* HP-Bi2O3(10-11) surface: r2SCAN+rVV10 surface energy 0.64 J/m2
* VFe6Ge [R-3m], (10-14) surface: DFT (r2SCAN) surface energy 2.16 J/m2
* RbBaMn4As4(001) surface [P4/mmm, No. 123]: DFT (r2SCAN) surface energy 0.30 J/m2
* CsAu3Te3(221) surface [Pm-3n, No. 223]: r2SCAN+rVV10 (remark: perhaps lowered by a distortion) surface energy 0.31 J/m2
* Rb3CuO2(10-2) surface [P21/c, No. 14]: DFT (r2SCAN) surface energy 0.26 J/m2
* Li3VO4 [Pmn21], (110) surface: r2SCAN+rVV10 surface energy 0.65 J/m2
* TaNbB(021) surface [Cmcm, No. 63]: r2SCAN+rVV10 surface energy 3.56 J/m2
* ErB2C2(112) surface [P4/mbm, No. 127]: DFT (r2SCAN) surface energy 1.93 J/m2
* Ti5InSb2 [I4/mcm], (112) surface: DFT (r2SCAN) surface energy 1.55 J/m2
* YAl7N8 [Cm], (021) surface: DFT (r2SCAN) surface energy 1.81 J/m2
* HfMn6Sn6(10-11) surface [P6/mmm, No. 191]: DFT (r2SCAN) surface energy 0.94 J/m2
* full-Heusler Ni2TiIn(110) surface, non-spin-polarized: DFT (r2SCAN) surface energy 1.65 J/m2
* As8Se3(0001) surface [R-3m, No. 166]: r2SCAN+D4 surface energy 0.16 J/m2
* LaNiB3O7(221) surface [Cmme, No. 67]: r2SCAN+U surface energy 1.02 J/m2
* LaCuTe2(011) surface [P21/c, No. 14]: DFT (r2SCAN) surface energy 0.33 J/m2
* CsCl-type TlCl(100) surface: DFT (r2SCAN) surface energy 0.18 J/m2